Simulation summary

When Cd$_{3}$CTe (Pmmm) is calculated with revTPSS, the electronic DOS in a window of about ±0.2 eV centered on the Fermi energy is 0.233 states/eV per atom.